{"formula": "Ti₅NbCo₆", "sg": "Immm", "xc": "PBEsol", "remark": "without LO-TO splitting", "maximum zone-center phonon frequency (no LO-TO splitting) [cm-1]": 323}
{"formula": "Bi₄As₂O₃", "sg": "P3̄m1", "xc": "SevenNet-l3i5+D3(BJ) (machine-learned potential)", "remark": "without LO-TO splitting", "maximum zone-center phonon frequency (no LO-TO splitting) [cm-1]": 334}
{"formula": "MgCd₅Se₂Te₄", "sg": "P3m1", "xc": "GAM", "remark": "without LO-TO splitting", "maximum zone-center phonon frequency (no LO-TO splitting) [cm-1]": 232}
{"formula": "Y3Ni3Zn2N2", "sg": "R-3m", "xc": "PET-OMat-S (machine-learned potential)", "remark": "without LO-TO splitting", "maximum zone-center phonon frequency (no LO-TO splitting) [cm-1]": 557}
{"formula": "Sr₃Al₃Si₂VO₁₄", "sg": "P321", "xc": "CHGNet 0.3.0+D3(BJ) (machine-learned potential)", "remark": "without LO-TO splitting", "maximum zone-center phonon frequency (no LO-TO splitting) [cm-1]": 914}
{"formula": "Mg₆O₅Se", "sg": "C2/m", "xc": "PBEsol", "remark": "without LO-TO splitting", "maximum zone-center phonon frequency (no LO-TO splitting) [cm-1]": 579}
{"formula": "CoPtPd₂", "sg": "Pmmm", "xc": "PBEsol", "remark": "without LO-TO splitting", "maximum zone-center phonon frequency (no LO-TO splitting) [cm-1]": 238}
{"formula": "InAlPBi", "sg": "P3m1", "xc": "PBEsol", "remark": "without LO-TO splitting", "maximum zone-center phonon frequency (no LO-TO splitting) [cm-1]": 398}